First-principles data

When Fe6Co6NiPt in Amm2 is calculated with DFT (PBEsol) (remark: doubtful: the cell and its end members may not have kept one structure), the alloy formation enthalpy from the I4mm parent compounds Fe3Co3Ni and Fe3Co3Pt is -5.463 meV/atom.